When monoclinic Ag2SSnTe3Zn (space group Cm) is calculated with HSE06 + SOC, the hole mass in the heaviest direction is 2.5 m_e, the hole density of states mass is 0.39 m_e and the effective density of valence states at 300 K is 6e+18 per cm³.
We ran HSE06 + SOC on Ag6GeO4(SO4) (space group I41/amd) and found that its hole mass in the heaviest direction is 2.0 m_e, its hole density of states mass is 1.3 m_e and its effective density of valence states at 300 K is 3.8e+19 per cm³.
When orthorhombic CuPS (space group Pnma) is calculated with HSE06 + SOC, the hole mass in the heaviest direction is 1.0 m_e, the hole density of states mass is 0.48 m_e and the effective density of valence states at 300 K is 8.2e+18 per cm³.
When monoclinic As2BaGa2 (space group P2_1/c) is calculated with HSE06 + SOC, the hole mass in the heaviest direction is 1.0 m_e, the hole density of states mass is 1.5 m_e and the effective density of valence states at 300 K is 4.8e+19 per cm³.
When orthorhombic CoAsS (cobalt sulfarsenide) (space group Pmn2_1) is calculated with HSE06 + SOC, the hole mass in the heaviest direction is 0.70 m_e, the hole density of states mass is 0.50 m_e and the effective density of valence states at 300 K is 9e+18 per cm³.
When 3R-tantalum diselenide is calculated with HSE06 hybrid DFT, the hole mass in the heaviest direction is 5.7 m_e, the hole density of states mass is 3.2 m_e and the effective density of valence states at 300 K is 1.4e+20 per cm³.
We ran HSE06 + SOC on Cu2HgSnSe3S (space group Cm) and found that its hole mass in the heaviest direction is 1.1 m_e, its hole density of states mass is 0.81 m_e and its effective density of valence states at 300 K is 1.8e+19 per cm³.
We ran HSE06 hybrid DFT on trigonal BaIr2O6 (space group P-31m) and found that its hole mass in the heaviest direction is 11 m_e, its hole density of states mass is 11 m_e and its effective density of valence states at 300 K is 9.1e+20 per cm³.
We ran HSE06 hybrid DFT on 1T-VS2 (space group P-3m1) and found that its hole mass in the heaviest direction is 3.6 m_e, its hole density of states mass is 0.52 m_e and its effective density of valence states at 300 K is 9.3e+18 per cm³.
We ran HSE06 + SOC on orthorhombic Ba2PdS3 (space group Immm) and found that its hole mass in the heaviest direction is 34 m_e, its hole density of states mass is 3.9 m_e and its effective density of valence states at 300 K is 2e+20 per cm³.
When rhombohedral BiSe3Y (space group R3m) is calculated with HSE06 + SOC, the hole mass in the heaviest direction is 0.61 m_e, the hole density of states mass is 0.72 m_e and the effective density of valence states at 300 K is 1.5e+19 per cm³.
When BiGeTe3 (space group P-31m) is calculated with HSE06 + SOC, the hole mass in the heaviest direction is 0.20 m_e, the hole density of states mass is 0.11 m_e and the effective density of valence states at 300 K is 9.7e+17 per cm³.